First-principles data

wurtzite AlN doped with 33.3% Y on the cation sites, film orientation (0001), +2% biaxial strain, Al32Y16N48 simulation cell, one quasi-random structure by r²SCAN+rVV10 => effective coordination number of Al 3.9, average first-shell bond length of Al 1.936 Å, effective coordination number of Y 4.2, average first-shell bond length of Y 2.250 Å, effective coordination number of N 3.4, average first-shell bond length of N 1.985 Å
tetragonal (P42/nmc) HfO2 with Al on 3.12% of the cation sites and V on 3.12% of the cation sites, stress-free, one quasi-random Hf30AlVO64 cell by r²SCAN+rVV10 (remark: the tetragonal cell is distorted, and is tetragonal only on average) => effective coordination number of Al 4.3, average first-shell bond length of Al 1.856 Å, effective coordination number of Hf 6.5, average first-shell bond length of Hf 2.127 Å, effective coordination number of V 4.0, average first-shell bond length of V 1.742 Å